DFT results

Q: What does r2SCAN+D3(BJ) give for tetragonal Ti4N3 [I4/mmm, tetragonal]?
A: The average DOS within approximately ±0.2 eV of the Fermi level is 0.523 states/eV per atom.

Q: What does r2SCAN meta-GGA give for a neutral In vacancy (site 1 of 4) in IrIn5 [Pmma] (24-atom cell)?
A: The average DOS within approximately ±0.4 eV of the Fermi level is 0.427 states/eV per atom.

Task: estimate the r2SCAN meta-GGA result for the (11-20) surface of CaHSBr [P63mc] (10.8 Å film).
Answer: surface formation energy 0.36 J m⁻²

Q: What does r2SCAN+rVV10 give for Ba-site Ca (CaBa) in cubic BaCuAs [P213, cubic] (site fraction 1/16)?
A: The substitution energy is 0.38 eV.

Task: estimate the HSE06 hybrid DFT result for a tetragonal ordered PbS0.8Se0.2(110) slab [I4/m, tetragonal] (13.3 Å slab).
Answer: computed band gap 1.77 eV

Q: What does WC give for Bi2Se2ICl [Pmn21]?
A: The harmonic mean of the directional hole effective masses is 1.563 m₀.

Task: estimate the PBEsol+SOC result for monoclinic Gd2Bi2S3O3 [Cm, monoclinic].
Answer: net magnetization 1.39 μ_B/atom

Task: estimate the HSE06 hybrid DFT result for a HT-TiPtGe(010) slab (7.7 Å slab).
Answer: average DOS within approximately ±0.2 eV of the Fermi level 0.411 states/eV per atom

Task: estimate the r2SCAN+rVV10 result for Hg6Zn3TeS5Se3 [P1] (middle pair) (remark: doubtful: the reference from which the result counts may be unsound).
Answer: defect pairing energy (negative when pairing is favourable) -0.046 eV

Q: What does DFT-LDA give for a neutral vacancy on the Mn sublattice (VMn) in rhombohedral manganese(II) oxide [R-3m, rhombohedral] ((0001)-oriented, in-plane biaxial strain of -3.6%, supercell size 28 atoms)?
A: The net μ_spin per cell is 3 μ_B and the largest atomic spin magnetic moment is 4.548 μ_B.

Q: What does DFT (PBEsol) give for monoclinic Ti2Ru5Al3 [P2/m, monoclinic] (remark: without LO-TO splitting)?
A: The highest phonon wavenumber at q = 0 (without LO–TO splitting) is 355 cm⁻¹.

Task: estimate the r2SCAN meta-GGA result for monoclinic Mg2LaPt2 [P2/m, monoclinic].
Answer: unit-cell parameter a 4.259 Å, lattice constant b 4.244 Å and unit cell dimension c 5.880 Å

Task: estimate the r2SCAN meta-GGA result for In6GaN2As5 [Cm].
Answer: average DOS within approximately ±0.4 eV of the Fermi level 0.095 states/eV per atom

Task: estimate the r2SCAN+D3(BJ)-ATM result for monoclinic ZrSnS4 [P21, monoclinic].
Answer: computed band gap 1.08 eV

Task: estimate the r2SCAN meta-GGA result for the (001) surface of Pt5NiCu6 [Immm] (11.4 Å film).
Answer: electron work function 5.20 eV

Q: What does r2SCAN meta-GGA give for monoclinic ordered SrCuInSe1.5S1.5 [Cm, monoclinic]?
A: The average electron effective mass is 0.20 m₀.

Q: What does r2SCAN meta-GGA give for hexagonal MnFe5 [P6/mmm, hexagonal]?
A: The average DOS within approximately ±0.4 eV of the Fermi level is 1.391 states/eV per atom.

Task: estimate the optB88-vdW result for a 2D sheet of monoclinic ordered W0.6Mo0.4SSe [Cm, monoclinic] (layer count 2) (remark: doubtful).
Answer: ionization energy 5.37 eV

Task: estimate the r2SCAN+D3(BJ)-ATM result for a triclinic CdGe2O5(010) slab [P-1, triclinic] (9.9 Å slab).
Answer: ionization energy 6.94 eV

Q: What does DFT (PBEsol) give for V5S8 [C2/m]?
A: The volume is 15.5 Å3/atom.

Task: estimate the DFT (PBEsol) result for neutral Au on the Nb site (AuNb) in tetragonal NbAu2 [I4/mmm, tetragonal] (27-atom supercell, Nb-rich conditions).
Answer: energy of formation 1.34 eV

Q: What does DFT (PBEsol) give for the (100) surface of Ce2Pd2In [P4/mbm] (7.7 Å film)?
A: The surface formation energy is 1.44 J m⁻².

Q: What does HSE06 hybrid DFT give for Zn4SSe3 [P3m1]?
A: The computed largest spacing between adjacent energy levels near the Fermi level is 2.539 eV and the computed energy gap between occupied and unoccupied states is 2.539 eV.

Task: estimate the HSE06 hybrid DFT result for a 2D sheet of rhombohedral MgSnGe2O6 [R3, rhombohedral] (layer count 3).
Answer: computed E_g^dir 4.147 eV

Task: estimate the DFT (PBEsol) result for a rhombohedral Y2PtTe(11-20) slab [R3m, rhombohedral] (12.4 Å slab).
Answer: electron work function 3.43 eV

Q: What does revTPSS give for neutral Sc on the Pd site (ScPd) in tetragonal Mg2Sc2Pd [I4/mmm, tetragonal] (25-atom supercell, referenced to the pure elements) (remark: doubtful: it includes the strain energy of another functional's geometry)?
A: The energy of formation is 2.36 eV.

Task: estimate the DFT (PBEsol) result for a hexagonal MgSc2N(10-10) slab [P63/mmc, hexagonal] (8.3 Å slab).
Answer: computed band gap 0.00 eV

Q: What does WC give for hexagonal InYGa [P-62m, hexagonal] (remark: doubtful: it includes the strain energy of another functional's geometry)?
A: The E_form is -0.56 eV per atom.

Q: What does r2SCAN meta-GGA give for a rhombohedral Ti3WRu4(11-20) slab [R-3m, rhombohedral] (6.5 Å slab)?
A: The surface formation energy is 2.50 J m⁻².

Task: estimate the mBEEF result for a monoclinic ordered Cd0.25Zn0.75Se0.5Te0.5(010) slab [Cm, monoclinic] (10.5 Å slab).
Answer: computed band gap 2.02 eV

Task: estimate the rMS-RPBEl result for a tetragonal WSi2C3(100) slab [I-4m2, tetragonal] (9.3 Å slab).
Answer: electron work function 4.87 eV

Q: What does DFT (PBEsol) give for Sr2Ca6SiGe3 [Pm]?
A: The volume is 28.4 Å3/atom.